Computed values

Q: What does r²SCAN+rVV10 give for monoclinic SnBi2K2S6 in No. 12?
A: The magnitude of e²qQ/h at the Bi site is 50.8 MHz, the highest NQR transition frequency for Bi is 8.18 MHz, the Vzz at the Sn nucleus is -5.74 ×10²¹ V/m² and the asymmetry parameter η of the Sn EFG tensor is 0.09.